DFT results

Calculations on S on O's site next to a vacancy of Si in alpha-quartz SiO2 in P3221 (charge -1, spin 1/2, about C1 symmetry, nucleus: Si with 4 O at 1.62 to 1.83 Å and 1 S at 2.26 Å, 2.26 Å from the atom with the most spin) with PBEsol on HSE06 geometries (remark: this charge is never the stable one) yield a net unpaired spin inside the atomic Voronoi polyhedron of 0.017 electrons.